Crystal	Space group	System	Theory	Calculated smallest valence-to-conduction band gap at the same k-point [eV]
hexagonal SiSn	P6₃mc, no. 186	(10-10)-oriented surface, 11.0 Å thick hydrogen-passivated film	HSE06@PBE	1.347